YAs₂P [Pm] | PET-OMat-S (machine-learned potential) | average volume per atom 21 Å^3/atom
SnAs₃ [Pmm2] | HSE06 | formation energy from the elements 0.0 eV atom⁻¹
CdTlP₃O₆ [R3] | r²SCAN | density ρ 4.466 g/cc | average nearest-neighbor distance ⟨d_NN⟩ 1.739 Å | unit cell dimension a 9.381 Å | lattice parameter c 7.401 Å | ⟨d⟩ from the P site to its 2 NNs 1.577 Å
YGa₂AlN₄ [I4̄] | PBEsol (remark: without LO-TO splitting) | maximum zone-center phonon frequency (no LO-TO splitting) 640 cm⁻¹
BeCd2ZnS4 [R3m], +2.4% uniaxial strain along [11-20], other dimensions held | PBEsol | total energy per atom referenced to zero strain 3.444 meV atom⁻¹ | uniaxial stress (tension positive) 2.198 GPa
ZrZn₃ [P6₃/mmc] | PBEsol | basal-plane ρ_e-ph at room temperature 31.84 uOhm cm | c-axis resistivity due to electron-phonon scattering at room temperature 34.45 uOhm cm | electron-phonon coupling parameter 0.429 | electron mean free path at room temperature 5.317 nm
Ba₄PN [P2/m] | HSE06 | theoretical energy band gap 0.0 eV
Pt2Cu3 [R-3m] | HSE06 | formation energy from the elements -0.2 eV atom⁻¹